At the r²SCAN level, magnesium bismuthate (Bi₂MgO₆) (space group P4₂/mnm) (temperature: 300, grain: 50) shows a c-axis phonon thermal conductivity κph at T = 300 K (Boltzmann transport equation, r²SCAN meta-GGA) of 13.62 W/mK and a proportion of κ_lat remaining with grain-boundary scattering in 50 nm grains at 300 K (r²SCAN meta-GGA) of 43 %.
According to r²SCAN, Hf₄Ta₃Mo₄Os (space group R3m) (wavelength: 633, thickness: 10) has a b* value of 1, a chroma of 1, a total solar absorptance of a smooth, flat surface of 37 %, a luminous transmittance in daylight (10 nm film) of 11 %, a hyperbolic window width ΔE of 0.00 eV and a reflectance contrast between polarisations at 633 nm of 0 points.
At the r²SCAN level, Mg2Zn3Ga (space group P63/mmc) shows an ω_log (r2SCAN) of 13.8 meV, an intrinsic London penetration depth calculated with r²SCAN of 40 nm, a clean-limit coherence length (r2SCAN) of 4958 nm and a r2SCAN product λ⟨ω²⟩ of EPC constant and mean square phonon frequency of 118 meV².
According to r²SCAN, Ni3CuBe4 (space group Im-3m) has a resistivity ρ at 300 K of 8 μΩ cm.
According to HSE06, Zn2P2O7 (space group C2) has a net magnetic moment μ of 0.0 μB/atom.
At the r2SCAN+rVV10 level, Mg₂CdAs₂ (space group P3m1) shows a mass density of 4.81 g cm⁻³, a decomposition energy ΔEd (compound minus competing phases) of 19 meV per atom and a cohesive energy of the solid of 2.77 eV/atom.
According to HSE06, InGaO₃ II has a calculated band gap of 3.3 eV. Measurements on InGaO3 (β-Ga2O3 type, C2/m) find a band gap of 3.3 eV (approximate).
According to r²SCAN, SrTi₃N₄ (space group R-3m) has a ΔEf of -1.6 eV/atom.
According to r2SCAN+rVV10, PbCdSiS₄ (space group Fdd2) has a compression modulus of 39 GPa.
According to r²SCAN, the (100) facet of TlAlGeSiO₆ (space group I4₁/a) has an ionization energy of 6.3 eV.
At the HSE06 level, La4MgAl2SiO12 (space group R-3) shows a calculated band gap of 5.4 eV.
According to r²SCAN, SnGe₂O₆ (space group P-31m) has a mean atomic volume of 10 Å³ per atom.
According to Meep, on PBEsol, Zr₄N₅ (space group C2/m) (gap: HSE06, wavelength: 270, period: 109, width: 33, height: 163) has a wire-grid extinction ratio (ER) at λ = 270 nm of 36.3 dB and a transmission of the wire grid at 270 nm of 42 %.
According to r²SCAN, ScHf2TaC4 (space group R-3m) has a compression modulus of 238 GPa.
According to r2SCAN+rVV10, the (101) facet of CdIn₂SiAs₄ (space group I-42m) has a surface energy per unit area of 0.9 J m⁻².
According to isotropic Eliashberg theory in r2SCAN, B1 zirconium nitride has an isotropic Eliashberg Tc (r2SCAN) of 13.6 K. Experimentally, it has a superconducting temperature of 10.7 K (NaCl type, 3.5% vacancies).